Compound & Space group & Method & Remark & Net magnetic moment [μB/atom] \\
\hline
AlPb7Li8K8F48 & C2 & PBE0 & the magnetic order is undecided & 0.01 \\
DyGa & Cmcm & DFT (r2SCAN) & 4f moments left out & 0.12 \\
Sn2CuSb3 & P3m1 & r2SCAN+rVV10 & - & 0.00 \\
chalcopyrite AgInS2 & I-42d & hybrid DFT (HSE06) & - & 0.00 \\
RhSm2Ge3 & P6_3/mmc & DFT (r2SCAN) & 4f moments left out & 0.00 \\
Zr7RhGe8O32 & I-4 & DFT (r2SCAN) & the magnetic order is undecided & 0.06 \\
AgMo6S8 & R-3 & DFT (r2SCAN) & - & 0.00 \\
FeAl31O48 & R3 & DFT (r2SCAN) & the magnetic order is undecided & 0.06 \\
ZnAu11La & C2/m & DFT (r2SCAN) & - & 0.00 \\
BeHg3Se4 & I-42m & r2SCAN+rVV10 & - & 0.00 \\
BiPd6Mn & P4/mmm & DFT (r2SCAN) & the magnetic order is undecided & 0.61 \\
Mn8Sr13O30 & P-1 & r2SCAN+U & - & 0.00 \\
nickel digermanide & Fm-3m & DFT (r2SCAN) & - & 0.00 \\
Al3Ti2Zr3 & P6_3/mcm & DFT (r2SCAN) & - & 0.00 \\
Y4SbS2 & Cmcm & r2SCAN+rVV10 & - & 0.00 \\
Nb2InS4 & Imm2 & r2SCAN+rVV10 & - & 0.00 \\